[DFT-HSE06] interstitial O defect in the near-interface region of an amorphous Al2O3/bixbyite In2O3(001) stack, 2.7 Å into the amorphous Al2O3 from interface 2, bonded to 1 Al + 1 In + 1 O at charge +2, bonded to 3 Al at charge -2 (remark: one site in one model): net spin moment of the cell at charge 0 = 0.00 μ_B, length of the shortest bond formed by the O atom, with O, in the 0 charge state = 1.467 Å, IAO charge of the O atom, charge state 0 = -0.44 e
[DFT-HSE06] H_i near the Si3N4/GaN(1-100) interface, 0.0 Å into GaN from interface 2, bonded to 1 N in charge state +1 and to 1 Si in charge state -1 (remark: one site in one model; its depth differs with its charge): net spin moment of the cell at charge +1 = 0.00 μ_B, nearest-neighbour distance of the H atom (H–N), q = +1 = 1.014 Å, IAO charge of the H atom, charge state +1 = 0.29 e
[DFT-HSE06] O vacancy decorated with 2 F atoms near the (001) interface of monoclinic HfO2 on amorphous SiO2, 5.9 Å inside the m-HfO2 layer, measured from interface 1 (remark: one site in one model; its depth differs with its charge): net spin moment of the cell at charge -2 = 0.00 μ_B
[DFT-HSE06] interstitial oxygen near the interface between Si2N2O and Si(001), 0.6 Å into the Si from interface 2, bonded to 2 Si at charge 0, bonded to 2 Si at charge -2 (remark: one site in one model; the defect moves or rebonds away from this site): net spin moment of the cell at charge -1 = 1 μ_B, nearest-neighbour distance of the O atom (O–Si), q = -1 = 1.662 Å, IAO charge of the O atom, charge state -1 = -0.92 e, peak single-atom spin from Hirshfeld population analysis, on Si, in the -1 charge state = 0.48 μ_B
[r2SCAN+rVV10] one fluorine atom on suspended monolayer 1H-WSe2 with a single top-side selenium vacancy, at the TS for diffusion through the layer (remark: bonds of the sheet break open): total spin magnetic moment = 1 μ_B
[DFT-HSE06] an O vacancy with 2 N in place of 2 O beside it near the interface of orthorhombic Hf0.5Zr0.5O2(100) on amorphous Al2O3, 0.7 Å into the amorphous Al2O3 from interface 1 (remark: one site in one model): net spin moment of the cell at charge +2 = 0.00 μ_B
[DFT-HSE06] an As vacancy with added 2 F near the interface of Al2O3 on As-terminated In0.5Ga0.5As(001), 1.1 Å into the In0.5Ga0.5As from interface 1, the upper As-terminated (001) face of In0.5Ga0.5As against Al2O3 (remark: one site in one model): net spin moment of the cell at charge -1 = 0.00 μ_B
[DFT-HSE06] aluminum vacancy near the Al2O3/Al0.25Ga0.75N(0001) interface, 6.0 Å into the Al0.25Ga0.75N from interface 1 (Ga-face (0001) Al0.25Ga0.75N against Al2O3), site bonded to 4 N (remark: one site in one model; the defect moves or rebonds away from this site): net spin moment of the cell at charge +2 = 1 μ_B, nearest N–N spacing across the vacancy for q = +2 = 1.43 Å, peak single-atom spin from Hirshfeld population analysis, on N, in the +2 charge state = 0.59 μ_B
[DFT-HSE06] Ga vacancy near the SiO2 interface on both polar faces of Al0.25Ga0.75N, 1.2 Å into the Al0.25Ga0.75N from interface 2 (N-face (000-1) Al0.25Ga0.75N against SiO2), site bonded to 4 N (remark: one site in one model; the defect moves or rebonds away from this site): net spin moment of the cell at charge -2 = 1 μ_B, nearest N–N spacing across the vacancy for q = -2 = 2.83 Å, peak single-atom spin from Hirshfeld population analysis, on N, in the -2 charge state = 0.64 μ_B
[DFT-HSE06] near-interface Si dangling bond (three N neighbours) with an extra O, Si3N4 on polar-face Al0.25Ga0.75N, N-face (000-1) Al0.25Ga0.75N/a-Si3N4 interface 2, 1.0 Å into the Si3N4 (remark: one site in one model; the passivant also bonds to other atoms): net spin moment of the cell at charge -1 = 0.00 μ_B, nearest-neighbour distance of the O atom (O–Si), q = -1 = 1.651 Å, IAO charge of the O atom, charge state -1 = -0.90 e
[DFT-HSE06] V_O near the Al2O3/Si(001) interface, interface 2: lower (001) Si face in contact with Al2O3, site 0.5 Å inside a-Al2O3, coordinated by 1 Al + 1 Si (remark: one site in one model): net spin moment of the cell at charge 0 = 0.00 μ_B, minimum cross-vacancy Si-Al distance, q = 0 = 2.57 Å
[DFT-HSE06] interstitial O near a-SiO2 on a-InGaZnO4, model 2, distance to interface 2 = 1.9 Å, in a-SiO2, CN(O) = 1 at q = +1, CN(In) = 1 and CN(Si) = 1 at q = -2 (remark: one site in one model; the defect moves or rebonds away from this site): net spin moment of the cell at charge -2 = 0.00 μ_B, nearest-neighbour distance of the O atom (O–Si), q = -2 = 1.585 Å, IAO charge of the O atom, charge state -2 = -0.93 e
[DFT-HSE06] Si_2O≡Si• dangling bond with added OH, near the SiO2/Si(001) interface, at a depth of 1.3 Å in the Si from interface 1 (remark: one site in one model; its depth differs with its charge): net spin moment of the cell at charge 0 = 0.00 μ_B
[DFT-r2SCAN] interstitial In atom in a-SiOₓ (x = 1.75), q = +1, average of the lowest-energy sites of the cells (remark: the glass is a bond-switching model): total magnetic moment = 0.0 μ_B
[DFT-HSE06] interstitial O near the interface of SiO2 on the polar faces of GaN, 0.2 Å into the GaN from interface 1, the Ga face, (0001), of GaN against SiO2, bonded to 4 Ga at charge +2, bonded to 3 Ga at charge -2 (remark: one site in one model; its depth differs with its charge): net spin moment of the cell at charge -2 = 0.00 μ_B, nearest-neighbour distance of the O atom (O–Ga), q = -2 = 1.775 Å, IAO charge of the O atom, charge state -2 = -0.79 e
[DFT-HSE06] O vacancy with added H near the interface of SiO2 on the polar faces of 4H-SiC, depth 2.6 Å in a-SiO2 from interface 1, on Si-face 4H-SiC (0001) (remark: one site in one model; the passivant doesn't stay bonded at the defect): net spin moment of the cell at charge -1 = 0.00 μ_B, nearest-neighbour distance of the H atom (H–Si), q = -1 = 1.476 Å, IAO charge of the H atom, charge state -1 = -0.13 e
[DFT-HSE06] V_O–2F complex near the Si4O5N2/Si(001) interface, 0.3 Å into the a-Si4O5N2 from interface 1 (remark: one site in one model): net spin moment of the cell at charge +2 = 0.00 μ_B
[DFT-HSE06] an N vacancy with added 2 H near the interface of Al2O3 on GaN(0001), 1.5 Å into the GaN from interface 1, the Ga face, (0001), of GaN against Al2O3 (remark: one site in one model): net spin moment of the cell at charge -2 = 1 μ_B, peak single-atom spin from Hirshfeld population analysis, on Ga, in the -2 charge state = 0.15 μ_B
[DFT-HSE06] Se on Si's site near the interface of pseudomorphic Si0.75Ge0.25 on Si(001), site with 4 bonded Si neighbours, 2.0 Å into Si from interface 1 (remark: one site in one model): net spin moment of the cell at charge +2 = 0.00 μ_B, nearest-neighbour distance of the Se atom (Se–Si), q = +2 = 2.500 Å, IAO charge of the Se atom, charge state +2 = 0.05 e
[DFT-HSE06] an O vacancy near the interface of HfO2/SiO2 on Si(001), 1.8 Å into the amorphous HfO2 from interface 3, the second interface of SiO2 with HfO2, at a site bonded to 3 Hf (remark: one site in one model): net spin moment of the cell at charge 0 = 0.00 μ_B, nearest Hf–Hf spacing across the vacancy for q = 0 = 3.15 Å
[DFT-HSE06] an In dangling bond (backed by two P and one O) near the interface of HfO2 on In-terminated InP(001), 1.0 Å into the InP from interface 2, the lower cation-terminated (001) face of InP against HfO2 (remark: one site in one model; the carrier is trapped on other atoms nearby): net spin moment of the cell at charge -1 = 0.00 μ_B, nearest-neighbour distance of the In atom (In–O), q = -1 = 2.110 Å, IAO charge of the In atom, charge state -1 = 0.74 e
[HSE06+D3(BJ)] near-interface V_Mo in a-HfO2/1L MoS2, 3.1 Å into monolayer MoS2 from interface 2, site bonded to 6 S (remark: one site in one model; the carrier is trapped on other atoms nearby): net spin moment of the cell at charge -1 = 1 μ_B, nearest S–S spacing across the vacancy for q = -1 = 2.03 Å, peak single-atom spin from Hirshfeld population analysis, on Mo, in the -1 charge state = 0.57 μ_B
[DFT-HSE06] N vacancy near the pseudomorphic Al0.5Ga0.5N/GaN(0001) interface, 1.6 Å into the GaN from interface 1 (Ga-face (0001) GaN against Al0.5Ga0.5N), site bonded to 4 Ga (remark: one site in one model): net spin moment of the cell at charge -1 = 0.00 μ_B, nearest Ga–Ga spacing across the vacancy for q = -1 = 2.67 Å
[HSE06+D3(BJ)] (V_O + S) near the interface of monolayer MoS2 with an overlying amorphous SiO2 film, 1.8 Å into the a-SiO2 from interface 1 (remark: one site in one model): net spin moment of the cell at charge 0 = 0.00 μ_B, nearest-neighbour distance of the S atom (S–Si), q = 0 = 2.107 Å, IAO charge of the S atom, charge state 0 = -0.48 e